Computed values

Calculations on orthorhombic intermetallic MgIr2 (space group Cmcm) with r2SCAN+rVV10 yield a plasma energy along the a direction of 4.19 eV, a plasma frequency along the b axis of 2.80 eV, an unscreened plasma frequency along c of 4.11 eV and a highest Drude plasma frequency along any direction of 4.19 eV. Calculations on tetragonal NaPb4S5 (sodium lead sulfide) (space group I4/m) with r2SCAN+rVV10 yield a plasma energy along the a direction of 2.16 eV, a plasma frequency along the b axis of 2.16 eV, an unscreened plasma frequency along c of 3.71 eV and a highest Drude plasma frequency along any direction of 3.71 eV. Calculations on tetragonal intermetallic Tl4Pb4Sn (space group I4/mmm) with r2SCAN+rVV10 yield a plasma energy along the a direction of 5.74 eV, a plasma frequency along the b axis of 5.74 eV, an unscreened plasma frequency along c of 6.01 eV and a highest Drude plasma frequency along any direction of 6.01 eV. Calculations on Hf2CSe MAX phase with r2SCAN+rVV10 yield a plasma energy along the a direction of 3.48 eV, a plasma frequency along the b axis of 3.48 eV, an unscreened plasma frequency along c of 2.72 eV and a highest Drude plasma frequency along any direction of 3.48 eV. With r2SCAN+rVV10, we obtain for TlHfSe2 (space group R-3m) a plasma energy along the a direction of 4.78 eV, a plasma frequency along the b axis of 4.78 eV, an unscreened plasma frequency along c of 1.20 eV and a highest Drude plasma frequency along any direction of 4.78 eV. With r2SCAN+rVV10, we obtain for rhombohedral HgSn2As2 (mercury tin arsenide) (space group R-3m) a plasma energy along the a direction of 5.77 eV, a plasma frequency along the b axis of 5.77 eV, an unscreened plasma frequency along c of 4.32 eV and a highest Drude plasma frequency along any direction of 5.77 eV. Calculations on pašavaite (Pd3Pb2Te2) with r2SCAN+rVV10 yield a plasma energy along the a direction of 3.35 eV, a plasma frequency along the b axis of 3.21 eV, an unscreened plasma frequency along c of 2.78 eV and a highest Drude plasma frequency along any direction of 3.35 eV. Calculations on rhombohedral SnSbSe3 (space group R3m) with r2SCAN+rVV10 yield a plasma energy along the a direction of 3.09 eV, a plasma frequency along the b axis of 3.09 eV, an unscreened plasma frequency along c of 2.97 eV and a highest Drude plasma frequency along any direction of 3.09 eV. With r2SCAN+rVV10, we obtain for rhombohedral In3Se2 (indium selenide) (space group R-3m) a plasma energy along the a direction of 3.32 eV, a plasma frequency along the b axis of 3.32 eV, an unscreened plasma frequency along c of 2.76 eV and a highest Drude plasma frequency along any direction of 3.32 eV. Calculations on orthorhombic intermetallic LiAu2Ga2 (space group Pmmn) with r2SCAN+rVV10 yield a plasma energy along the a direction of 8.10 eV, a plasma frequency along the b axis of 7.19 eV, an unscreened plasma frequency along c of 5.79 eV and a highest Drude plasma frequency along any direction of 8.10 eV. With r2SCAN+rVV10, we obtain for rhombohedral CaSn2As2 (calcium tin arsenide) (space group R-3m) a plasma energy along the a direction of 1.03 eV, a plasma frequency along the b axis of 1.03 eV, an unscreened plasma frequency along c of 0.80 eV and a highest Drude plasma frequency along any direction of 1.03 eV. Calculations on Ta2CoSi2 (space group C2/m) with r2SCAN+rVV10 yield a plasma energy along the a direction of 1.88 eV, a plasma frequency along the b axis of 1.86 eV, an unscreened plasma frequency along c of 2.26 eV and a highest Drude plasma frequency along any direction of 2.30 eV.